DFT results

Formula & Symmetry & System & Theory & Remark & Result \\
\hline
first transition state in the aqueous cleavage of the Si-O bond of Si(CH=CH2)(OH)2-OSiH3 (a cluster model of a low-k film or a silane's monolayer) by HF2⁻ & - & 3 further explicit waters, etchant at 1 mol/L, associative path; at this point: Si-F forms & B3LYP-D4/C-PCM & - & length of the Si–O bond to the leaving group 1.675 Å; abs(ν_imag) 144 cm-1; interatomic distance r(Si-F) for the developing bond 2.240 Å; bond angle between the attacking and departing groups 175 ° \\
rhombohedral yttrium oxyfluoride & - & C_{F} center, with the pure elements as reservoirs & HSE06 & not checked against measurements & ΔEf(q = -3) with the Fermi energy at the VBM 24.24 eV \\
first transition state in the aqueous cleavage of the Si-N bond of SiH2(NH2)-NHSiH3 (a cluster model of hydrogen-rich nitride or polysilazane) by HF2⁻ & - & 3 further explicit waters, etchant at 1 mol/L, associative path; at this point: Si-F forms & B3LYP-D4/C-PCM & - & length of the Si–N bond to the leaving group 1.706 Å; abs(ν_imag) 96 cm-1; interatomic distance r(Si-F) for the developing bond 2.470 Å; bond angle between the attacking and departing groups 77 ° \\
gas-phase reaction Ti(MeCp)(OiPr)3 → Ti(MeCp)(OiPr)2 + OiPr & - & - & ωB97M(2)//PBE0-D3(BJ) & not checked against measurements & bond dissociation enthalpy (BDE) at 298 K 377.9 kJ/mol \\
amorphous mixed oxide of indium, gallium and zinc in the atomic proportions 2:1:2 & - & O atom (bonded to 1 In, 1 Ga and 2 Zn; 3.92 Å from the defect) at interstitial H (charge -1; as a hydroxyl; nearest metals Ga at 2.4 Å, Zn at 2.4 Å, Zn at 2.6 Å, Zn at 2.7 Å and Zn at 2.9 Å) & r2SCAN & not checked against measurements; a learned potential made the glass; metals trap two of the electrons, and in HSE06 such forms are almost never as stable as charge +1; includes a lasting rearrangement of the glass; without the cell's charged background, about 0.2 eV higher per unit of positive charge; with the core hole its sign may differ & O 1s binding energy shift in the initial-state approximation, relative to the O mean in the pristine film 0.25 eV; initial-state O 1s core-level binding energy shift relative to the same atom in the defect-free structure 0.12 eV \\
adsorbate-free hexagonal La2O3(0001) & - & surface O atom (bonded to 3 La, and to Hf of the adsorbate; 0.5 Å above the adsorbate-free surface's top heavy atom) beside the adsorbed product of the step HfCl4 → HfCl3* + Cl*, coverage 0.83 per nm² & HSE06 ΔSCF on r²SCAN+rVV10 geometries & its lab check passed, but had no case like this; the product may have lower forms; a little less sure, as it converged slowly & O 1s core ionization energy (relative to the vacuum level of the surface with no adsorbate, calibrated using one experimental peak) 534.22 eV \\
HF2⁻-mediated Al–N bond scission in the AlN model cluster Al(OH)2(H2O)-NHAl(OH)2(H2O) in water & - & 3 further explicit waters, etchant at 1 mol/L, a path on which the metal first binds the new group & ωB97M-V/SMD//B3LYP-D4 & this method missed its lab check; the metal has fewer neighbors than in many solids, so may react far more easily than its film; the metal may hold too few waters; ωB97M-V's barriers on metals are below measured ones; forms with a further bridge, which can be much lower, were left out & ΔE‡_elec(gas) contribution to ΔG‡ (25 °C) 24.0 kJ/mol; implicit-solvent correction to the activation free energy at 25 °C 31.9 kJ/mol; zero-point energy contribution to the Gibbs free energy of activation at 25 °C -10.7 kJ/mol; thermal enthalpy contribution to the Gibbs free energy of activation at 25 °C 1.4 kJ/mol; −TΔS contribution to ΔG‡ at 25 °C -3.8 kJ/mol \\
α-beryllium oxide & - & Si_{Be} center & r²SCAN with HSE06 band edges & such peaks were too low in GaN & luminescence band maximum for radiative capture of a hole by the defect with charge 0 4.32 eV \\
Co(tmeda)Cl2 adsorbed on Co/Si-terminated CoSi(100) precovered with 14.1 Si per nm² & - & 1.56 nm² cell, tmeda: tetramethylethylenediamine & r²SCAN+rVV10//rev-vdW-DF2 & the same calculation in rev-vdW-DF2 missed its lab check on clean surfaces; the surface itself rearranges; an adsorbed state may be short-lived; the energy of spin polarization is rev-vdW-DF2's; the slab's lower magnetic state isn't used; it binds differently on the clean surface & shift in adsorption energy vs. the clean surface (positive if weaker) 1.74 eV \\
isolated neutral Co–Au diatomic system & - & lowest electronic state found, head-on collision, by centre-of-mass energy & scalar-relativistic Hartree-Fock & not checked against measurements & turning-point distance for a collision energy of 1 eV 2.035 Å; turning-point distance for a collision energy of 3 eV 1.898 Å; turning-point distance for a collision energy of 10 eV 1.664 Å; turning-point distance for a collision energy of 30 eV 1.410 Å; turning-point distance for a collision energy of 100 eV 1.116 Å; turning-point distance for a collision energy of 300 eV 0.875 Å \\
uncovered (111) face of CoSi2 with a terminal silicon–cobalt–silicon trilayer & - & surface Si atom (bonded to 3 Co and 3 Si, and to N of the adsorbate; 0.1 Å below the adsorbate-free surface's top heavy atom) beside intact adsorbed aniline, coverage 0.91 per nm² & r²SCAN ΔSCF on r²SCAN+rVV10 geometries & its lab check passed, but had no case like this & Si 2p3/2 core-electron binding energy (CEBE) from EF on a scale anchored to one measured line 99.49 eV; binding energy offset of the silicon 2p3/2 photoemission peak from the substrate's own peak 0.10 eV; initial-state Si 2p3/2 chemical shift referenced to the substrate signal 0.15 eV; relaxation contribution to the Si 2p3/2 chemical shift with respect to the substrate peak -0.05 eV \\
gas-phase protolysis Rh(cod)Cp + HCl → Rh(cod)Cl + CpH & - & cod: 1,5-cyclooctadiene & transition-state theory with Eckart tunneling on PW6B95-D3(BJ)//ωB97X-D3(BJ) & the same calculation in ωB97M-V missed its lab check on rates & log10 k at 100 °C (high-pressure limit, k in cm³ molecule⁻¹ s⁻¹) -24.8; log10 k at 200 °C (high-pressure limit, k in cm³ molecule⁻¹ s⁻¹) -22.4; log10 k at 300 °C (high-pressure limit, k in cm³ molecule⁻¹ s⁻¹) -20.9; log10 k at 400 °C (high-pressure limit, k in cm³ molecule⁻¹ s⁻¹) -19.8 \\
the gas-phase dissociative electron attachment e⁻ + NbOBr3 → NbOBr2⁻ + Br & - & - & CCSD(T)//ωB97X-D3(BJ) & not checked against measurements; some of this molecule's thresholds have a large triples correction & minimum energy thermochemically required for the reaction at 0 K 1.54 eV \\
monoclinic HfO2 & P21/c & interstitial Ta, charge +1, atom: Hf with 7 O at 2.05 to 2.32 Å and 1 Ta at 2.57 Å, 2.6 Å from the defect & r2SCAN & - & Hf Bader charge q (ground state) 2.35 e; Hf Bader charge variation ΔQ with respect to the perfect lattice -0.30 e \\
an adlayer of SiH3 on Mo/Si-terminated tetragonal MoSi2(110) & - & 1.25 nm² cell & optB88-vdW//rev-vdW-DF2 & not checked against measurements & E_f per adsorbate at 0.8 nm⁻² (average, referenced to SiH4(g) and H2(g)) -0.94 eV; E_f per adsorbate at 2.4 nm⁻² (average, referenced to SiH4(g) and H2(g)) -0.93 eV; E_f per adsorbate at 3.2 nm⁻² (average, referenced to SiH4(g) and H2(g)) -0.94 eV; E_f per adsorbate at 4.0 nm⁻² (average, referenced to SiH4(g) and H2(g)) -0.95 eV; E_f per adsorbate at 4.8 nm⁻² (average, referenced to SiH4(g) and H2(g)) -0.90 eV; E_f per adsorbate at 5.6 nm⁻² (average, referenced to SiH4(g) and H2(g)) -0.87 eV \\
Mo(110) (clean surface) & - & MoCl5 adsorbed on a full inhibitor layer of trimethylamine (bound by NMe3 → C3H8N* + ½ H2; 3.3 per nm²), 1.54 nm² cell & rev-vdW-DF2//r²SCAN+rVV10 & not checked against measurements; the inhibitors move aside, over an unknown barrier & molecular adsorption energy (negative if bound) -3.99 eV \\
the reaction HN(CH3)2* → N(CH3)2* + H* on Al-terminated γ-TiAl(110) & - & - & rev-vdW-DF2 & - & TS N···H distance (bond cleavage) 1.52 Å; ν_imag of the transition state (magnitude, slab frozen) 1285 cm-1; net Bader charge on the adsorbate in the activated complex -0.85 e; ΔE_ZPE‡ for the forward reaction -0.27 eV \\
F-substituted m-ZrO2(-111), initially bare, with 1.5 O per nm² removed and 2 F added for each & - & 1.33 nm² cell & r²SCAN+rVV10 & - & mean net atomic charge (Bader) of added F with 1 Zr neighbours -0.78 e; mean bonded F-Zr interatomic distance, added F attached to 1 Zr 2.060 Å \\
(101) surface of α-cristobalite SiO2 with a single-silanol density of 4.9 nm⁻² & - & surface O atom (bonded to H and Si, and to Sn of the adsorbate; donating an H bond to O; 0.3 Å below the adsorbate-free surface's top heavy atom) beside intact adsorbed Sn(OMe)4, coverage 0.61 per nm² & r²SCAN ΔSCF on r²SCAN+rVV10 geometries & its lab check passed, but had no case like this & O 1s core ionization energy (relative to the vacuum level of the surface with no adsorbate, calibrated using one experimental peak) 538.77 eV; binding energy offset of the oxygen 1s photoemission peak from the substrate's own peak 0.79 eV; initial-state O 1s chemical shift referenced to the substrate signal 0.84 eV; relaxation contribution to the O 1s chemical shift with respect to the substrate peak -0.05 eV \\
rhombohedral molybdenum disulfide & - & Fe_{Mo} center & DD-RSH-CAM & this method missed its lab check on levels & zero-phonon line for hole capture in charge state -2 0.91 eV; Franck-Condon shift dFC for capture of a hole by a center of charge -2 0.06 eV; luminescence band maximum for radiative capture of a hole by the defect with charge -2 0.86 eV; luminescence band width at 300 K for capture of a hole by the defect with charge -2 0.13 eV \\
gaseous BCl3(SMe2) & - & name: trichloro(dimethyl sulfide)boron & ωB97M-V//ωB97X-D3(BJ) & - & change in cation energy upon optimization from the neutral structure to loosely bound fragments -1.39 eV \\
gaseous Ir(PF3)4 & - & name: tetrakis(trifluorophosphine)iridium & ωB97M-V//ωB97X-D3(BJ) & - & Ir 5d character of the added electron's orbital in the geometry-optimised anion 40 %; P 3p character of the added electron's orbital in the geometry-optimised anion 27 %; P 3s character of the added electron's orbital in the geometry-optimised anion 14 %; F 2p character of the added electron's orbital in the geometry-optimised anion 11 %; fraction of the excess-electron orbital not spanned by the occupied free-atom shells at the anion equilibrium geometry 7 %; RMS radius of the excess-electron orbital in the relaxed anion 1.9 Å \\
one N atom replacing one O atom in a-InGaZnO4 cooled at a rate of 270 K ps⁻¹ & - & charge -1, as a nitride ion, with N bonded to Ga at 1.91 Å, Zn at 1.99 Å, Zn at 2.01 Å, Zn at 2.02 Å, Zn at 2.19 Å & r2SCAN & a learned potential made the glass & maximum harmonic wavenumber ν̃_max of the defect atoms, host held fixed 633 cm-1; net charge on that N (Bader partitioning) -1.58 e \\
thermal ALD of Ir on Ir(211) from Ir(MeCp)(cod), then NH3 & - & doses: 10 Pa for 2 s then 100 Pa for 10 s, with 5 s purges, cod: 1,5-cyclooctadiene & a mean-field microkinetic model on RPBE//rev-vdW-DF2 (worse than guessing on published processes) & this model missed its lab check; every site acts as a step edge in the model; the precursor already loosens a ligand as it lands; the model has no sink for the precursor's carbon, so any that stays limits growth; no growth of Ir, with solid C favoured; that may be false, as this functional puts deposition too far uphill & net growth per cycle (GPC) of Ir at 100 °C 0.00 atoms/nm²; net growth per cycle (GPC) of Ir at 200 °C 0.00 atoms/nm² \\
(001) silicon with a SiO2 overlayer & - & Si dangling bond (backed by three Si, a model of the Pb1 centre) with added H near the interface, 0.7 Å into the Si from interface 2 & r2SCAN & one site in one model; this method missed its lab check & Si-H bond distance, charge state 0 1.487 Å; harmonic Si–H stretching wavenumber in charge state 0 2197 cm-1; anharmonic silicon-hydrogen stretching wavenumber, charge 0 2131 cm-1; harmonic Si-D bond-stretching wavenumber, charge state q = 0 1581 cm-1; anharmonic Si-D stretch wavenumber at charge state 0 1546 cm-1 \\
hydrogen-passivated silicon (001) surface with 2×1 periodicity & - & reaction Si3H8(g) + H* → Si2H5* + SiH4(g) (exchange with a surface group; the molecule's Si atom gives one of its own H atoms to the leaving group, and takes the surface's) at a surface Si atom, 2.36 nm² cell & ωB97M-V//r²SCAN+rVV10 & not checked against measurements & activation energy from the adsorbed state 1.65 eV; apparent barrier referenced to separated reactants 1.05 eV; backward barrier from the adsorbed products 1.74 eV; overall barrier height, largest energy difference between any state and a later, higher one, counting desorption 1.65 eV \\
gaseous CHF2CH2⁻ & - & singlet, in loosely held pieces, anion of: 2,2-difluoroethyl radical & ωB97X-D3(BJ) & - & vibrational zero-point energy 1.199 eV; lowest harmonic frequency 104 cm-1; highest normal-mode frequency (harmonic) 3258 cm-1 \\
scission of the Si-N bond of SiF3-NH2 (a Si3N4 model cluster) by HF2⁻ in aqueous solution & - & 3 further explicit waters, etchant at 1 mol/L, an alternative to the lowest path found, associative path & ωB97M-V/C-PCM//B3LYP-D4 & this method missed its lab check; rough, as a constrained structure stands in for a saddle; ωB97M-V's Si-N barriers are far below those from measured etch rates & effective activation Gibbs energy at 25 °C (maximum rise above the lowest preceding minimum, reactants included) 56.5 kJ/mol \\
a free-standing (001) film of 6 cation layers cut from polar orthorhombic (Pca21) Hf0.5Zr0.5O2 & - & polar axis c, Hf and Zr in alternate planes, 1×2 cell, with 1 × (OH⁻ added on the positive face and H⁺ added on the negative face) per 53 Å² cell & PBEsol on r²SCAN+rVV10 geometries & not checked against measurements; includes the effect of the field from its faces' net charge & surface excess energy per unit area relative to the parent crystal and gaseous H2O at 0 K, averaged over both sides 1.424 J m⁻²; E_form from bulk monoclinic P21/c and free molecular H2O at 0 K 447.4 meV per cation \\
an isolated pair of neutral Pt and Pb atoms & - & lowest electronic state found, relative to the separate atoms & scalar-relativistic Hartree-Fock & not checked against measurements; lacks spin-orbit coupling, which matters here & interatomic potential energy U(r) at r = 1.2 Å 165.3 eV; interatomic potential energy U(r) at r = 1.3 Å 108.5 eV; interatomic potential energy U(r) at r = 1.4 Å 71.40 eV; interatomic potential energy U(r) at r = 1.5 Å 46.43 eV; interatomic potential energy U(r) at r = 1.6 Å 29.84 eV; interatomic potential energy U(r) at r = 1.8 Å 11.24 eV \\
Cu3Al & Pmmn & 0.2 at.% excess Al, with the a axis shorter than b & r²SCAN + transition-state theory with r²SCAN vibrations & this method missed its lab check on diffusion in compounds; leaves out a mechanism that could be faster; a lower path may exist & activation energy for net-transport (non-tracer) diffusion of whole formula units along the a axis at 300 °C 1.78 eV; common logarithm of the a-axis net-transport diffusivity (not the tracer value) of whole formula units in cm²/s at 100 °C -27.7; common logarithm of the a-axis net-transport diffusivity (not the tracer value) of whole formula units in cm²/s at 300 °C -19.4; common logarithm of the a-axis net-transport diffusivity (not the tracer value) of whole formula units in cm²/s at 400 °C -17.0; D0,a(formula unit), net transport, not tracer 0.0002 cm²/s; activation volume for net-transport (non-tracer) diffusion of whole formula units along the a axis 0.82 atomic volumes \\
isolated neutral Ga–Br diatomic system & - & lowest electronic state found, relative to the separate atoms & scalar-relativistic CCSD(T) & not checked against measurements & interatomic potential energy U(r) at r = 1.4 Å 18.43 eV; interatomic potential energy U(r) at r = 1.5 Å 10.54 eV; interatomic potential energy U(r) at r = 1.6 Å 5.222 eV; interatomic potential energy U(r) at r = 1.8 Å -0.686 eV; interatomic potential energy U(r) at r = 2 Å -3.180 eV \\